DFT results

PBEsol (partly with r2SCAN force constants) + T-matrix and Boltzmann transport gives a Co dopant on an Al site (Co_Al) in α-Al2O3 (space group R-3c, #167) (1 × 10^20 defects per cm^3, each with charge -1 and 3 unpaired electrons, no scattering by free carriers, mean over crystal directions) (remark: the same calculation in r2SCAN missed its lab check on dopants that give free carriers; the defect's scattering is probably a little low; leaves out scattering by the defect's spin or reorientation) a lattice thermal conductivity κL at room temperature including only the force-constant perturbation of the defect of 33.8 W/m-K.
LAK on r2SCAN geometries gives an O atom (bonded to 2 In and 2 Zn at 1.98 to 2.27 Å) in amorphous In-Ga-Zn-O (In:Ga:Zn = 3:1:2) (non-defective cell, melt-quench realization 1) (remark: such values missed their lab check; a learned potential made the glass) a NQCC C_Q for ¹⁷O of 2.80 MHz.
r2SCAN+SOC + a Boltzmann size-effect model predicts that Cr3Si-type Mo3Sn (single-crystalline, specularity parameter p = 0, average over crystal orientations) (remark: not checked against measurements; its bulk resistivity comes from a calculation that missed its lab check) has a resistivity of a 5 nm wide square wire at 295 K of 37.1 uOhm cm, a resistivity of a 10 nm wide square wire at 295 K of 27.2 uOhm cm, a resistivity of a 20 nm wide square wire at 295 K of 22.4 uOhm cm and a resistivity of a 50 nm wide square wire at 295 K of 19.8 uOhm cm.
r2SCAN-D4//ωB97X-D3(BJ) gives the gas-phase dissociation MgH(NH2) → Mg(NH2) + H (remark: not checked against measurements) a BDE(0 K) of 2.85 eV.
harmonic transition-state theory on rev-vdW-DF2 predicts that the reaction MoH2(cyclo[CCHCHCHCH])(Cp)* → MoH2(Cp)* + cyclo[CCHCHCHCH]* on Mo(111) (remark: this method missed its lab check on barriers) has a log10(kf/s⁻¹) at 200 °C of 7.3, a log10(kf/s⁻¹) at 300 °C of 8.3, a log10(kf/s⁻¹) at 400 °C of 9.0 and a lg(k_rev/s⁻¹) at 300 °C, site-normalised, unit coverages of 6.0.
PBEsol gives (Ga, La)-codoped w-AlN with Ga on 8.33% and La on 8.33% of cation sites (stress-free, Al40Ga4La4N48 SQS supercell, one configuration) (remark: not checked against measurements) an a-axis length of 3.187 Å and a lattice parameter c of 5.105 Å.
rev-vdW-DF2//r2SCAN+rVV10 predicts that the reaction Ru(dmbd)(CO)3 → Ru(dmbd)(CO)2* + CO* (Ru(dmbd)(CO)3 = tricarbonyl(2,3-dimethylbutadiene)ruthenium) at a full inhibitor layer of ethanol (bound by EtOH → C2H5O* + ½ H2; 5.7 per nm²) on pristine Ru(0001) (1.57 nm² supercell) (remark: not checked against measurements; the inhibitors move aside, over an unknown barrier) has an energy of the adsorbed products relative to the separated reactants of -0.61 eV.
r2SCAN predicts that Al on Si's site next to F on O's site in α-quartz SiO2 (space group P3221) (charge 0) (remark: such values missed their lab check) has an O 1s ΔBE (initial state, defective minus perfect crystal, 3-atom average at 2.1 Å from the defect center) of -0.92 eV, a ΔEB(Si 2p) w.r.t. perfect bulk (initial-state approx., 1 atom, 2.5 Å from defect center) of 1.07 eV, a ΔEB(O 1s) w.r.t. perfect bulk (initial-state approx., 1 atom, 3.0 Å from defect center) of 0.58 eV, a ΔEB(O 1s) w.r.t. perfect bulk (initial-state approx., 1 atom, 3.3 Å from defect center) of 0.59 eV, a ΔEB(Si 2p) w.r.t. perfect bulk (initial-state approx., 1 atom, 3.3 Å from defect center) of -0.45 eV and a ΔEB(O 1s) w.r.t. perfect bulk (initial-state approx., 1 atom, 3.4 Å from defect center) of 0.07 eV.
PBEsol on rescaled r2SCAN geometries predicts that interstitial F (F_i) in AlRh (space group Pm-3m, #221) (p(F2) = 1 bar, compound formation neglected) (remark: not checked against measurements) has a log₁₀ ceq (dissolved F atoms per host atom, T = 100 °C) of -19.0, a log₁₀ ceq (dissolved F atoms per host atom, T = 400 °C) of -12.4 and a log₁₀ ceq (dissolved F atoms per host atom, T = 800 °C) of -9.2.
transition-state theory on rev-vdW-DF2//r2SCAN+rVV10 predicts that the reaction [C2H5O]* + Hf(MeCp)2Me(OMe) → Me* + [C2H5O]Hf(MeCp)2(OMe) (Hf(MeCp)2Me(OMe) = methoxo(methyl)bis(methylcyclopentadienyl)hafnium) at a full inhibitor layer of ethanol (bound by EtOH → C2H5O* + ½ H2; 4.7 per nm²) on pristine Cu(111) (A = 1.48 nm², P = 10 Pa) (remark: not checked against measurements; the separated products may be too high; with estimated vibrations) has an activation energy from the local Arrhenius slope for gaseous product desorption at 250 °C of 0.65 eV and a 250 °C desorption rate constant of the gaseous product, as log10(k/s⁻¹) of 12.6.
ωB97M-V//PBE0-D3(BJ) gives the gas-phase reaction SiH3CH3 → CH4 + SiH2 (remark: this method missed its lab check on main-group barriers) an enthalpy of activation at 298 K for a single step of 301.2 kJ/mol.
BEEF-vdW on rescaled rev-vdW-DF2 geometries gives the atomic P adsorbate on the Ir(111) slab (1.7 P atoms per nm², energetically preferred site) (remark: the same calculation in rev-vdW-DF2 missed its lab check on pure metals) a binding energy of P to the surface with respect to gaseous PH3 minus 3/2 H2 (negative when exothermic) of -2.18 eV.
HSE06 on r2SCAN geometries predicts that an In atom (bonded to 5 O; 3.15 Å from the defect) at an O vacancy holding two H (charge 0; as two H on metals; the missing O was bonded to 2 In, 1 Ga and 1 Zn; nearest metals Zn at 2.0 Å, Ga at 2.4 Å, In at 2.5 Å, In at 2.5 Å and Ga at 3.3 Å) in low-density a-InGaZnO4 (ρ = 4.75 g/cm³) (remark: such values missed their lab check, which had only other elements; a learned potential made the glass; the sign means little, as η is near 1) has an indium-115 quadrupolar coupling C_Q of -79 MHz.
r2SCAN+rVV10 gives a free-standing (-201) film of 6 cation layers cut from β (C2/m) Ga2O3 (indexed on a 12.2 × 3.0 × 5.8 Å cell, in-plane lattice relaxed, with areas as cut, bare) (remark: not checked against measurements) a cation-plane spacing d(1–2), numbered from the outermost plane, mean of top and bottom of 1.336 Å, a cation-plane spacing d(2–3), numbered from the outermost plane, mean of top and bottom of 3.009 Å and a cation-plane spacing d(3–4), numbered from the outermost plane, mean of top and bottom of 1.822 Å.
PBE0-D3(BJ) predicts that the gas-phase reaction Ta(NEtMe)5 → Ta(NEtMe)4 + NEtMe (remark: not checked against measurements) has a bond dissociation enthalpy, ΔH_298 of 260.8 kJ/mol and a reaction entropy at 298 K and 1 bar of 245 J/(mol K).
r2SCAN-D4//PBE0-D3(BJ) predicts that the gas-phase reaction AsMe2(SH) → AsMe2 + SH (remark: not checked against measurements) has a bond dissociation enthalpy, ΔH_298 of 265.1 kJ/mol.
PBEsol predicts that P21/c-HfO2 (epitaxially strained to the (011) plane of the polar phase at 0% biaxial strain, in its own lowest-energy orientation) (remark: not checked against measurements) has a mean static relative permittivity at constant strain of 23.7, a static permittivity normal to the film (at fixed strain, with its long axis at about 45° to the film's normal, its twofold axis in the film's plane and the normal within its acute angle) of 19.4, a ⟨ε∞⟩ of 4.96, a smallest principal component of the clamped static dielectric tensor of 16.6, a median principal value of the static relative permittivity tensor, constant strain of 25.0 and a largest principal static dielectric constant at fixed strain of 29.7.
PBEsol gives CaCu5 (space group P6/mmm) (remark: not checked against measurements) a specific Sharvin conductance, (0001) plane of 0.928 ×10¹⁵ S/m², a specific Sharvin conductance, (10-10) plane of 0.678 ×10¹⁵ S/m², a specific Sharvin conductance, (11-20) plane of 0.703 ×10¹⁵ S/m², a specific Sharvin conductance, (10-11) plane of 0.893 ×10¹⁵ S/m² and a mean ballistic G/A, averaged over all planes of 0.805 ×10¹⁵ S/m².
BEEF-vdW on rescaled rev-vdW-DF2 geometries predicts that a substitutional N atom in the top layer of Rh(110) (N displaced from the lattice site after relaxation) (remark: the same calculation in rev-vdW-DF2 missed its lab check on pure metals; metastable, as the impurity lies lower away from the site) has a formation energy of substitutional N at the Rh site relative to NH3(g) − 3/2 H2(g) and Rh(s) of 1.38 eV and a seg. energy (ref. like site at depth 5.2 Å, negative favors this site) of -2.04 eV.
HSE06 on r2SCAN+rVV10 geometries gives Y-doped polar orthorhombic Hf0.5Zr0.5O2 (Pca2₁) with Y on 6.25% of cation sites and charge-compensating vacancies on 1.56% of O sites (ε = -3% (biaxial), (111) film, Hf15Zr15Y2O63 SQS supercell, uniform P reversal along the tetragonal-mediated path) a theoretical electronic band gap (at the transition state) of 5.22 eV.
PBE0-D3(BJ)//ωB97X-D3(BJ) predicts that the gas-phase ligand exchange Rh(hfac)(CO)2 + AlH3 → RhH(CO)2 + AlH2(hfac) (hfac: hexafluoroacetylacetonate) (remark: not checked against measurements) has a ΔH_rxn at 298 K of -84.9 kJ/mol.
transition-state theory on rev-vdW-DF2 on r2SCAN+rVV10 geometries predicts that one Kr atom in non-crystalline Si2N2O (remark: not checked against measurements; a learned potential made the glass; uncertain by an order of magnitude or more; a real film may be far more permeable) has a decadic logarithm of the gas permeability coefficient in mol/(m s Pa), low-concentration limit, 25 °C, median of 5 model cells of -121.8, a decadic logarithm of the gas permeability coefficient in mol/(m s Pa), low-concentration limit, 200 °C, median of 5 model cells of -82.2, a decadic logarithm of the gas permeability coefficient in mol/(m s Pa), low-concentration limit, 400 °C, median of 5 model cells of -62.2 and a decadic logarithm of the gas permeability coefficient in mol/(m s Pa), low-concentration limit, 900 °C, median of 5 model cells of -42.0.
RPBE//rev-vdW-DF2 gives the elementary step SiClI* → SiI* + Cl* over the silicon-terminated (021) facet of C49-phase TiSi2 (axis convention a < c < b) (remark: the saddle has no imaginary mode on a rigid slab; the surface itself rearranges) a forward activation barrier from the adsorbed reactant of 0.43 eV.
ωB97X-D3(BJ) gives the reactant complex of the gas-phase reaction Hf(N(CH3)2)4 + SiH3NHSiH3 → Hf(N(SiH3)2)(N(CH3)2)3 + HN(CH3)2 (singlet; second reactant: a molecular model of an imide bridge; surface modeled: silicon nitride) an entropy change from the isolated reactants at 298 K and 1 bar of -237.6 J/(mol K), a length of the extra nitrogen-silicon bond connecting the two reaction partners of 2.04 Å, a Mayer bond order of the extra nitrogen–silicon bond connecting the two reactant fragments of 0.55 and a Hirshfeld partial charge summed over the first reactant's atoms of 0.13 e.